Calculated properties

Sr3Zn9Al2 (Immm); r²SCAN; 450 nm reflectance 66 %; 550 nm reflectance 65 %; 633 nm reflectance 67 %; 650 nm reflectance 67 %
AgBiCuF6 (C2/c); r2SCAN+U; average Ag Bader charge 0.82 e; average Bi Bader charge 2.24 e; average Cu Bader charge 1.42 e; average F Bader charge -0.75 e
TmTiGe (P4/nmm); r²SCAN; ρλ product along the least favorable axis 69.5 ×10⁻¹⁶ Ω m²; spin polarization of the current -10 %
IrPd3Ge2 (Ibam); r²SCAN; density of states at the Fermi level with spin-orbit coupling 0.37 per eV per atom